Compound & System & Method & Remark & Infrared intensity (per cell, field normal to the surface) [km/mol] \\
\hline
otherwise H-saturated Si(110) surface & band of the bend of SiH bonded to two Cl and Si (the lower in wavenumber of 2 such; one mode per cell) at the reacting site after the step SiHCl3(g) → SiHCl2* + Cl* (at two bonded surface atoms (bare Si and bare Si)), 1.3 nm² cell & DFT (PBEsol) & not checked against measurements; the product may have lower forms & 48 \\